When the point defect Va_V⁰ in RbVBr₃ (rubidium vanadium bromide) in P6₃/mmc (30-atom simulation cell, with respect to the elemental phases) is calculated with PBEsol, the formation enthalpy is -1.02 eV. We ran HSE06 on the point defect Zn_Ir⁰ (next to 12 Ir) in Ir-Zn compound Ir₇Zn in Fm3̄m (32-atom host supercell, Ir-rich regime) (remark: doubtful: it includes the strain energy of another functional's geometry) and found that its formation enthalpy is 1.12 eV. We ran rSCAN on the point defect Sc_La⁰ in La-Sc-Al compound LaScAl₄ in C2/m (36-atom simulation cell, with respect to the elemental phases) (remark: doubtful: it includes the strain energy of another functional's geometry) and found that its formation enthalpy is 0.02 eV. We ran PBEsol on the point defect V_Sn⁰ in Zr-Pd-Sn compound ZrPdSn in P6₃/mmc (36-atom simulation cell, with respect to the elemental phases) and found that its formation enthalpy is 2.39 eV. We ran r²SCAN on the point defect Ga_Al⁰ (site 1 of 3) in In₂Ga₂Al₃N₇ (indium gallium aluminum nitride) in Cm (28-atom simulation cell, with respect to the elemental phases) and found that its formation enthalpy is 2.00 eV. We ran r²SCAN on the point defect Alᵢ⁰ in La-Fe-Al compound LaFeAl₁₁ in P1̄ (26-atom simulation cell, with respect to the elemental phases) and found that its formation enthalpy is 2.53 eV. When the point defect Hᵢ⁰ in MnGe₂Cl₆ in C2/m (27-atom simulation cell, with respect to the elemental phases) is calculated with HSE06 (remark: doubtful: it includes the strain energy of another functional's geometry), the formation enthalpy is 1.97 eV. When the point defect V_Te⁰ (site 4 of 6) in SnGe₂Te₃ in Cm (36-atom simulation cell, with respect to the elemental phases) is calculated with r²SCAN, the formation enthalpy is 2.56 eV. We ran optPBE-vdW on the point defect Te_Hf⁰ in Hf₂NbTe₂ (hafnium niobium telluride) in I4/mmm (25-atom simulation cell, with respect to the elemental phases) (remark: doubtful: it includes the strain energy of another functional's geometry) and found that its formation enthalpy is 1.22 eV. We ran PBEsol on the point defect V_Zn⁰ (next to 8 Ag and 4 Zn) in Ag-Zn compound Ag₄Zn₃ in I4/mmm (35-atom host supercell, Zn-rich regime) (remark: doubtful) and found that its formation enthalpy is 0.71 eV. When the point defect Va_O⁰ (3-fold site) in VNbO₄ (vanadium niobium oxide) in C2/c (24-atom simulation cell, with respect to the elemental phases) is calculated with r²SCAN, the formation enthalpy is 4.35 eV. We ran r²SCAN on the point defect V_Ni⁰ (4-fold site) in Y-Co-Ni-Ga compound Y₂CoNi₃Ga₄ in P4̄m2 (30-atom simulation cell, with respect to the elemental phases) and found that its formation enthalpy is 1.03 eV. We ran PBEsol on the point defect V_O⁰ in CaWO₄ (calcium tungsten oxide) in C2/c (24-atom simulation cell, with respect to the elemental phases) and found that its formation enthalpy is 5.54 eV. When the point defect Siᵢ⁰ in Si₇C₅Ge₂ in Imm2 (28-atom simulation cell, with respect to the elemental phases) is calculated with PBEsol, the formation enthalpy is 2.08 eV. We ran r²SCAN on the point defect V_Si⁰ (next to 8 Nb and 2 Si) in Nb₆Si₅ (niobium silicide) in C2/c (44-atom host supercell, Si-rich regime) and found that its formation enthalpy is 2.78 eV. We ran LDA on the point defect V_Ba⁰ in BaMgS₂O₈ in R3̄ (48-atom simulation cell, with respect to the elemental phases) (remark: doubtful: it includes the strain energy of another functional's geometry) and found that its formation enthalpy is 12.42 eV. We ran LAK on a neutral Mg vacancy (site 2 of 2) in Mg7TiH16 in Fm-3m (24-atom cell, from the pure elements) (remark: doubtful: it includes the strain energy of another functional's geometry) and found that its formation enthalpy is 1.90 eV. We ran rVV10 on the point defect V_S⁰ (next to 1 Hf and 2 Zr) in HfZr₃S₄Se₄ in P3m1 (36-atom simulation cell, with respect to the elemental phases) and found that its formation enthalpy is 3.54 eV. We ran optB88-vdW on a neutral In-on-Sn antisite in AgInSn in P2/m (24-atom cell, from the pure elements) (remark: doubtful: it includes the strain energy of another functional's geometry) and found that its formation enthalpy is -0.13 eV. When the point defect V_Se⁰ (next to 3 Zr) in LiZrMn₂Se₆ (lithium zirconium manganese selenide) in P3̄m1 (30-atom simulation cell, with respect to the elemental phases) is calculated with HSE06 (remark: doubtful: it includes the strain energy of another functional's geometry), the formation enthalpy is 3.03 eV. When the point defect Ir_Co⁰ (site 3 of 5) in Ir-Co-Pt compound IrCo₁₄Pt in P4/mmm (32-atom simulation cell, with respect to the elemental phases) is calculated with r²SCAN (remark: doubtful: it includes the strain energy of another functional's geometry), the formation enthalpy is 0.81 eV. We ran r²SCAN on the point defect Zr_Hf⁰ in Sc₄Hf₃ZrN₈ (scandium hafnium zirconium nitride) in R3̄m (32-atom simulation cell, with respect to the elemental phases) and found that its formation enthalpy is 0.04 eV. When a neutral Pt vacancy (site 1 of 2) in Pt4Cu3 in R3 (28-atom cell, Cu-rich) is calculated with r²SCAN, the formation enthalpy is 1.26 eV. When the point defect Au_Sb⁰ in BaAuSb (barium gold antimonide) in P6₃/mmc (24-atom simulation cell, with respect to the elemental phases) is calculated with PBEsol, the formation enthalpy is 1.07 eV.